LAK on r2SCAN geometries predicts that a Zn atom (bonded to 4 O; 3.35 Å from the defect) at interstitial H (charge -1; as H on metal; nearest metals Zn at 1.7 Å, Ga at 1.8 Å, Ga at 2.7 Å, Zn at 2.8 Å and Zn at 3.0 Å) in Ga-Zn-O in the amorphous phase (Ga:Zn at. ratio 1:2) (remark: such values missed their lab check; a learned potential made the glass; usually not the lowest form at this charge; includes a lasting rearrangement of the glass) has a quadrupole coupling C_Q of ⁶⁷Zn of 17.6 MHz. HSE06 gives an O-vacancy center near the dielectric/semiconductor interface of HfO2/SiO2/s-Si0.75Ge0.25(001) (strained to Si) (1.2 Å into the amorphous SiO2 from interface 1, the upper (001) face of Si0.75Ge0.25 against SiO2, total charge 0, reaction: Si-Si + HF → Si-F + H-Si) (remark: one path at one site in one model; may include a change elsewhere in the stack; not checked against measurements) a forward barrier of 0.98 eV, a reverse barrier of 3.37 eV and a reaction energy (final less initial state) of -2.40 eV. HSE06 gives an iodine substitutional on selenium (ISe) in cristobalite-like germanium diselenide in No. 122 (Δμi = 0 for all elements, relative to the elemental phases) (remark: not checked against measurements) a formation energy with Fermi level in mid gap of 1.07 eV, a most stable charge with Fermi level in mid gap of 1 e, a formation energy with Fermi level at valence band top (charge +1) of -0.15 eV and a formation energy with Fermi level at valence band top (charge -1) of 2.79 eV. HSE06 on r2SCAN+rVV10 geometries predicts that an α-In2Se3-type monolayer of AlGaSSe2 (Se-Al-S-Ga-Se from the bottom) (relaxed from a polar start, fourfold metal below and sixfold above) (remark: not checked against measurements; the polar form has no barrier to reversal; another form is lower than the polar one) has a computed band gap of 2.17 eV. HSE06 on r2SCAN geometries predicts that an extra Cs atom in amorphous La2O3 (Fermi level at mid-gap) (remark: not checked against measurements; a learned potential made the glass; this method may prefer other sites) has a most stable charge state of 1 e. PBEsol predicts that H at the coincidence interface of Cu(111) with Al-terminated wurtzite AlN(0001) (one solute atom per 0.72 nm², matched at 13:9 surface cells, rotated by 13.9°, AlN strained by -2.2% and -2.2%) (remark: the same calculation in r2SCAN missed its lab check; an idealized interface, with no sites tried inside the AlN; the conductor would break within itself first) has a Rice-Wang change in the work of separation per solute atom (negative if embrittling) (solute on the Cu fracture surface) of -0.48 eV. HSE06 ΔSCF on r2SCAN+rVV10 geometries gives an N atom (in C2H8NOSn; bonded to H, 2 C and Sn; donating an H bond to O) of the adsorbed product of the step (O)2Sn(NMe2)2* + H2O → (O)2Sn(NMe2)(OH)* + HNMe2 (earlier: Sn(NMe2)4 binds at O-H and loses NMe2 as HNMe2, then the grafted group loses NMe2 as HNMe2 to another O-H) on hydroxylated rutile SnO2(110) with terminal OH groups at 4.7 per nm² and bridging OH groups at 4.7 per nm² (adsorbate coverage of 0.78 per nm²) (remark: its lab check passed, but had no case like this; one NMe2 had taken a further hydrogen beforehand, which the equation doesn't show; the product may have lower forms) a core-level N 1s binding energy (from the vacuum level of the adsorbate-free surface, calibrated to one measured line) of 405.72 eV. B3LYP-D4/C-PCM gives the first transition state in the aqueous cleavage of the Hf-O bond of Hf(OH)3-OSi(OH)3 (a cluster model of a silicate of Hf) by HCl (3 further explicit waters, etchant at 1 mol/L, its parts already together, a path on which the metal first binds the new group; at this point: Hf-Cl forms) a magnitude of the imaginary frequency of 95 cm-1. RPBE on r2SCAN geometries predicts that Ta dissolved in hafnium carbide in No. 225 (chemical-potential range limited by precipitation of the pure elements or by vacancies forming spontaneously, without other compounds as competing phases) (remark: the same calculation in r2SCAN missed its lab check) has an equilibrium activation energy of diffusion by Hf vacancies, from its most stable site (Hf-rich) of 13.26 eV and an equilibrium activation energy of diffusion by Hf vacancies, from its most stable site (C-rich) of 12.14 eV. HSE06 predicts that an added W atom (bonded to 6 O at 1.78 to 2.17 Å; 6.6 Å into the amorphous In3GaZn2O8 from the interface) at W on In's site with added H (charge +3; spin moment 1 μB; 7.0 Å into the amorphous In3GaZn2O8 from the interface) in a stack of bilayer of a-Al2O3 on top of a-In3GaZn2O8 (remark: one small model of the interface; includes a wider rearrangement of the stack) has an intrinsic-atomic-orbital (IAO) charge of W (ground state) of 1.84 e. LAK on r2SCAN geometries gives an O atom (bonded to 2 Ga and 1 Zn; 2.66 Å from the defect) at interstitial H (charge -1; as H on metal; nearest metals Zn at 1.6 Å, Ga at 1.8 Å, Ga at 2.9 Å, Zn at 3.1 Å and Zn at 3.2 Å) in Ga-Zn-O in the amorphous phase (Ga:Zn at. ratio 2:1) (remark: such values missed their lab check; a learned potential made the glass; usually not the lowest form at this charge) a quadrupole coupling C_Q of ¹⁷O of 4.77 MHz. RPBE//r2SCAN+rVV10 predicts that a neutral Ga atom on In's site in clean InP(110) (1.47 nm² cell) (remark: r2SCAN+rVV10 missed its lab check) has a segregation energy from the sixth atomic layer to the top atomic layer (negative if favourable) of 0.04 eV, a segregation energy from the sixth atomic layer to the second atomic layer (negative if favourable) of 0.00 eV, a segregation energy from the sixth atomic layer to the third atomic layer (negative if favourable) of -0.02 eV and a segregation energy from the sixth atomic layer to the fourth atomic layer (negative if favourable) of 0.00 eV. harmonic transition-state theory on rev-vdW-DF2 predicts that the reaction Ru(cyclo[C(CH2)CHCHCHCH])(MeCp)* → Ru(MeCp)* + cyclo[C(CH2)CHCHCHCH]* on Ru(0001) (remark: this method missed its lab check on barriers; an adsorbate's ring lies on the surface, and has nearly left its metal) has a log10 of the forward rate constant in s⁻¹ (200 °C) of 12.6, a log10 of the forward rate constant in s⁻¹ (300 °C) of 12.7 and a log10 of the forward rate constant in s⁻¹ (400 °C) of 12.8. r2SCAN gives an O atom (bonded to 4 Zn; 2.88 Å from the defect) at interstitial H (charge +1; as a hydroxyl; nearest metals Zn at 2.3 Å, Zn at 2.4 Å, In at 2.6 Å, In at 2.8 Å and In at 2.9 Å) in In-Zn-O in the amorphous phase (In:Zn at. ratio 1:3) (remark: not checked against measurements; a learned potential made the glass; without the cell's charged background, about 0.2 eV higher per unit of positive charge; with the core hole its sign may differ) an initial-state O 1s binding-energy shift (relative to its element's mean in the defect-free film) of -0.24 eV and an initial-state O 1s binding-energy shift (relative to the same atom without the defect) of 0.13 eV. r2SCAN predicts that a Zn atom (bonded to 4 O and 1 H; to 5 O without the defect; 2.03 Å from the defect) at an O vacancy holding one H (charge +1; as H on metal; the missing O was bonded to 2 Ga and 1 Zn; nearest metals Ga at 1.7 Å, Zn at 2.0 Å, Ga at 2.5 Å, Ga at 2.8 Å and Ga at 3.2 Å) in amorphous Ga-Zn oxide (Ga:Zn = 5:1) (remark: such values missed their lab check; a learned potential made the glass) has a quadrupole coupling C_Q of ⁶⁷Zn of 22.1 MHz and a field-gradient asymmetry η of 0.28. rev-vdW-DF2 gives Ni-terminated δ-Ni2Si(100) with subsurface interstitial Cl (cell convention b < a < c, Cl, 1.9 nm⁻², most stable site located 2.15–4.3 Å under the surface) (remark: this method missed its lab check on pure metals; the clean slab may be magnetic; a whole plane shifted sideways, so it may depend on the slab's size; metastable, as a structure with a displaced host atom lies over 1 eV lower) an absorption energy (Cl taken from gaseous HCl minus ½ H2, negative if exothermic) of 6.10 eV. LAK on r2SCAN geometries gives an O atom (bonded to 1 In, 1 Ga and 1 Zn; 3.29 Å from the defect) at an O vacancy with one H 3.6 Å away (charge -1; as H on metal; the missing O was bonded to 2 In, 1 Ga and 1 Zn; the metals nearest to the vacant site are Zn at 1.8 Å, In at 1.8 Å, Zn at 2.5 Å, In at 2.7 Å and In at 3.5 Å) in amorphous In-Ga-Zn oxide (In:Ga:Zn = 4:1:1) (remark: such values missed their lab check; a learned potential made the glass; it may ionize in a larger cell; metals trap two of the electrons, and in HSE06 such forms are almost never as stable as charge +1) a quadrupole coupling C_Q of ¹⁷O of 5.48 MHz. rev-vdW-DF2 predicts that Cl loss from SiH3Cl* to form SiH3* and Cl* on the Si-terminated (111) facet of C54-type TiSi2 already bearing 5.9 I adatoms per nm² (1.36 nm² of surface per periodic cell) (remark: this method missed its lab check on clean surfaces' barriers; the surface itself rearranges; the layer has a lower arrangement that the search missed; the path may rise further; only an estimate, as no saddle converged) has a reverse activation barrier from the separately adsorbed products of 0.94 eV. HSE06 ΔSCF on r2SCAN+rVV10 geometries gives an F atom (bonded to C) of intact adsorbed CF2 on hydroxylated m-HfO2(-111) slab with 2.3 singly coordinated and 2.3 bridge-bonded OH groups per nm² of surface (adsorbate coverage of 0.76 per nm²) (remark: its lab check passed, but had no case like this; at best metastable, as a reacted form is lower; a bond of the surface opens) a core-level F 1s binding energy (from the vacuum level of the adsorbate-free surface, calibrated to one measured line) of 691.23 eV. r2SCAN on HSE06 geometries predicts that O on P's site next to a vacancy of Ga in zinc-blende GaP in F-43m (charge 0, spin 1, about C3v symmetry, nucleus: P with 4 Ga at 2.36 to 2.37 Å, 3.91 Å from the atom with the most spin, mean of 3 alike) has a net spin on the atom (in its Voronoi cell) of 0.034 electrons. HSE06 gives interstitial O in amorphous In-Zn oxide (In:Zn = 2:1) (at a site where it rests at charge 0 as a peroxide ion, with O bonded to In at 2.11 Å, In at 2.23 Å, and O bonded to Zn at 1.97 Å, In at 2.20 Å) (remark: a learned potential made the glass; not checked against measurements, and a related check on crystals missed; one site in one model; includes a lasting rearrangement of the glass) a transition level above valence band (0/-2) of 1.23 eV. binary-encounter-Bethe (BEB) theory on G0W0 levels//ωB97X-D3(BJ) predicts that gaseous AlH2(OSiH3) (name: dihydrido(siloxo)aluminium) (remark: not checked against measurements) has a total electron-impact ionization cross section at 12 eV of 0.119 Å², a total electron-impact ionization cross section at 15 eV of 1.28 Å², a total electron-impact ionization cross section at 20 eV of 3.70 Å², a total electron-impact ionization cross section at 30 eV of 6.89 Å², a total electron-impact ionization cross section at 50 eV of 9.15 Å² and a total electron-impact ionization cross section at 70 eV of 9.47 Å². rev-vdW-DF2 gives an ordered monolayer of the amine C4H11N (R-NH2 → RNH2*, R = butyl) on clean rhenium (0001) surface (remark: this kind of calculation missed its lab check) a packing density with the lowest energy per molecule (out of 3.81, 4.36 and 5.08) of 3.81 molecules/nm². PBEsol on r2SCAN+rVV10 geometries predicts that perovskite SrZrO3 with 2 Zr replaced by Sn in a supercell of 8 formula units (stress-free crystal modeled by one SQS with P21/m symmetry, pseudocubic lattice constants a ≤ b ≤ c) (remark: this method missed its lab check) has an optical permittivity along a of 4.54, an optical permittivity along b of 4.57 and an optical permittivity along c of 4.57. optB88-vdW//rev-vdW-DF2 predicts that the elementary step AlI3* → AlI2* + I* on the Al/Cu-terminated θ-CuAl2(101) surface (remark: the same calculation in rev-vdW-DF2 missed its lab check) has an activation barrier from the adsorbed reactant of 0.00 eV and an energy of the transition state relative to the gas-phase reactant of -1.97 eV. BEEF-vdW on rescaled rev-vdW-DF2 geometries predicts that a substitutional H impurity at a lattice site 4.5 Å beneath the (0001) surface of Ti (H against the vacancy wall, formation of the vacancy counted) (remark: the same calculation in rev-vdW-DF2 missed its lab check on pure metals; magnetic, but relaxed without spin) has a substitution energy (H taken from gaseous ½ H2, Ti returned to solid Ti) of 1.56 eV. r2SCAN+rVV10 predicts that Co-doped zinc-blende ZnO (16.7% of cations replaced) (no applied stress, one SQS realization with cell contents Zn40Co8O48) (remark: not checked against measurements; an electronic state is unsure) has a lattice constant a of 4.538 Å. harmonic transition-state theory on rev-vdW-DF2 predicts that the reaction Al(CH3)2(Cp)* → Al(CH3)(Cp)* + CH3* on Al/Ru-terminated RuAl(110) (remark: this method missed its lab check on barriers; no saddle was found on the path) has a log10 of the reaction probability per collision from the gas (300 °C) of 0.0. ωB97M-V//ωB97X-D3(BJ) gives the gas-phase dissociative electron attachment e⁻ + S(NHMe)(NEtMe) → S(NHMe) + NEtMe⁻ (remark: not checked against measurements) a thermochemical threshold energy at 0 K of 1.54 eV. DD-PBE0 on HSE06 geometries predicts that La on Zr's site next to W on Hf's site in HfZrO4 in Pc (polar orthorhombic phase, Hf and Zr in alternate (001) planes, charge 0, spin 1/2, about C1 symmetry, nucleus: W with 7 O at 1.85 to 2.28 Å, part of the defect and with the most spin) (remark: transition-metal guests' couplings missed their lab check; much of the isotropic part may be the PAW potential's error; the PAW potential made test molecules' isotropic parts too large; the orbital term is left out, and may be large; the isotropic part lacks core polarization) has an isotropic ¹⁸³W hyperfine coupling a of -195 MHz. transition-state theory with Eckart tunneling on CCSD(T)//ωB97X-D3(BJ) predicts that the protolytic elimination of C2H6 from Ga(C2H5)2I + HI to form Ga(C2H5)I2 in the gas phase (remark: the same calculation in ωB97M-V missed its lab check on rates; its basis overbinds saddles with such heavy atoms, so the barrier is probably too low) has a log10 of the rate constant in cm³ molecule⁻¹ s⁻¹ (100 °C, high-pressure limit) of -17.4, a log10 of the rate constant in cm³ molecule⁻¹ s⁻¹ (200 °C, high-pressure limit) of -16.6, a log10 of the rate constant in cm³ molecule⁻¹ s⁻¹ (300 °C, high-pressure limit) of -16.1 and a log10 of the rate constant in cm³ molecule⁻¹ s⁻¹ (400 °C, high-pressure limit) of -15.6. HSE06 on r2SCAN geometries predicts that an In atom (bonded to 5 O at 2.03 to 2.17 Å) in amorphous In2O3 (defect-free, quenched sample 5) (remark: such values missed their lab check, which had only other elements; a learned potential made the glass) has a quadrupole coupling C_Q of ¹¹⁵In of 157 MHz.